First-principles data

Crystal  Symmetry  System  Method  Remark  Result
Zr2Ta3Cr  R-3m  +2.4% strain along [1-100], no Poisson relaxation  PET-OMAD-S (machine-learned potential)  -  energy relative to the unstrained cell 5.866 meV/atom; uniaxial stress, positive in tension 4.238 GPa
Ru2FeAl  Fm-3m  +1.6% equibiaxial strain in (110)  LDA  not the ground state  density of states within about 0.2 eV of the Fermi level 0.781 states/eV per atom; mean Fermi velocity 2.992 10⁵ m/s; spin polarisation near the Fermi level 43.95 %; largest spin moment on one atom 2.528 μB; magnetocrystalline anisotropy (positive for an easy axis) 0.015 meV/atom; magnetocrystalline anisotropy per volume (positive for an easy axis) 0.184 MJ/m³
YGa3Al2N6  C222  -  WC  doubtful  hole mass (harmonic mean over directions) 2.206 m_e
GaSCl  R3m  -  HSE06+D3  -  calculated smallest direct gap 3.930 eV; shear modulus (Hill average) 13.60 GPa; Young's modulus (Hill average) 34.27 GPa; elastic constant C11 92.73 GPa; elastic constant C12 25.67 GPa; elastic constant C13 3.97 GPa
ScBi3Ru2O9  C2/m  -  HSE06  -  net magnetic moment 0.14 μB/atom
Ca2WSeO8  P2/c  -  r²SCAN  -  volume 12.8 Å³/atom
V3Se4  P-1  -1.5% uniaxial strain along [001]  PBEsol  -  longest distance from V to its first shell of neighbours 2.773 Å; mean transverse strain 0.411 %
Rb2CuBr7  I4/mmm  -  vdW-DF-C09  doubtful: it includes the strain energy of another functional's geometry  formation energy -1.14 eV/atom
post-perovskite MgGeO3  -  +0.5% equibiaxial strain in (001)  r²SCAN  -  hole mass (harmonic mean over directions) 1.662 m_e; energy relative to the unstrained cell 0.482 meV/atom; mean in-plane stress, positive in tension 2.198 GPa
ZnSiO3  R3c  -  PBEsol  -  mean electron effective mass 0.32 m_e
MgCd2SnO4  Imm2  at 15 GPa  r²SCAN  -  density of states within about 0.2 eV of the Fermi level 0.076 states/eV per atom
Ta3Al  P4/mmm  -  optB88-vdW  doubtful  mean Fermi velocity 3.439 10⁵ m/s